Li4Sc3InS8 (R-3m) / DFT (r2SCAN) / mean atoms-in-molecules (AIM) basin volume for Li 3.8 Å³ / mean atoms-in-molecules (AIM) basin volume for Sc 10.0 Å³ / mean atoms-in-molecules (AIM) basin volume for In 14.4 Å³ / mean atoms-in-molecules (AIM) basin volume for S 28.9 Å³
PdCu3Zn4 (I4/mmm) / DFT (r2SCAN) / Pd 4d PDOS at EF (states/eV/Pd atom) 0.16 / Cu 3d PDOS at EF (states/eV/Cu atom) 0.073 / Zn 3d PDOS at EF (states/eV/Zn atom) 0.006
ScCu2Al (Fm-3m) / DFT (r2SCAN) / Sc 3d PDOS per atom integrated over occupied states 2.1 / DOS-weighted average of E − EF over occupied Sc 3d states -2.19 eV / Cu 3d PDOS per atom integrated over occupied states 9.7 / DOS-weighted average of E − EF over occupied Cu 3d states -3.41 eV / Al 3p PDOS per atom integrated over occupied states 2.9 / DOS-weighted average of E − EF over occupied Al 3p states -2.90 eV
Sc4C2F (R-3m) / DFT (r2SCAN) / Sc 3d PDOS per atom integrated over occupied states 1.7 / DOS-weighted average of E − EF over occupied Sc 3d states -2.49 eV / C 2p PDOS per atom integrated over occupied states 3.5 / DOS-weighted average of E − EF over occupied C 2p states -2.67 eV / F 2p PDOS per atom integrated over occupied states 5.6 / DOS-weighted average of E − EF over occupied F 2p states -9.07 eV
Cu2 Ge4 La3 Rh2 (Immm, no. 71) / DFT (r2SCAN) / NN Cu–Ge separation 2.40 Å / NN Rh–Ge separation 2.50 Å / NN La–Cu separation 3.21 Å / NN La–Ge separation 3.22 Å
Cl1 Pa1 Rb1 Se2 (P2₁/m, no. 11) / hybrid DFT (HSE06) / computed electronic band gap 2.34 eV
Au4 Ni1 Zn5 (P4/mmm, no. 123) / DFT (r2SCAN) (remark: metallic, and in good metals electrons carry most of the heat) / ratio of bulk to shear moduli (K/G) 5.63 / longitudinal wave speed cL 3.64 km s⁻¹ / transverse sound velocity 1.38 km s⁻¹ / average elastic wave velocity vm 1.57 km s⁻¹ / Debye temp. 190 K / κL,min 0.59 W/(m K)
Co5 Fe1 Pt12 (Cmmm, no. 65) / DFT (r2SCAN) / Drude plasma energy ħΩ_p 5.91 eV / vF,rms 5.98 ×10⁵ m/s / λ × ρ0 10.4 ×10⁻¹⁶ Ω m² / minimum plasma energy ħω_p 5.00 eV / highest plasma frequency ωp in any direction 6.41 eV / ρ0λ along the best axis 8.32 ×10⁻¹⁶ Ω m²
Al2 Pt2 Ti1 (Pmmn, no. 59) / DFT (r2SCAN) / reflectance at 450 nm 45 % / reflectance at 550 nm 51 % / reflectance at 633 nm 50 % / reflectance at 650 nm 51 %
As2 Pd1 Rb5 (P6₃/mmc, no. 194) / hybrid DFT (HSE06) / computed electronic band gap 0.00 eV
As4 Ir3 La2 Pd1 (P-4m2, no. 115) / DFT (r2SCAN) / mean imaginary part of the interband dielectric function from 800 to 2500 nm 29
LiMn(AsO4)(CO3) (P21) / hybrid DFT (HSE06) / computed electronic band gap 3.32 eV
Sc3PdGe3 (C2/m) / DFT (r2SCAN) / elastic constant C11 176 GPa / elastic constant C12 80.8 GPa / elastic constant C13 61.0 GPa / elastic constant C22 178 GPa / elastic constant C23 73.3 GPa / elastic constant C33 183 GPa
Ga2 Ni3 Y1 (P6/mmm, no. 191) / DFT (r2SCAN) / electric field gradient Vzz at Ga -8.66 ×10²¹ V/m² / electric field gradient asymmetry η at the gallium nucleus 0.56 / Ga quadrupolar coupling constant CQ (absolute value) 35.8 MHz / max. NQR freq. (Ga) 18.8 MHz
Ir1 Mg1 O6 Ta1 (P4₂nm, no. 102) / DFT (r2SCAN) / NN Ir–O separation 1.92 Å / NN Ta–O separation 1.98 Å / NN Mg–O separation 2.03 Å
Cs3Pm2HoS6 (C2/m) / r2SCAN+rVV10 / avg. Bader charge (Cs) 0.79 e / avg. Bader charge (Pm) 1.96 e / avg. Bader charge (Ho) 1.98 e / avg. Bader charge (S) -1.38 e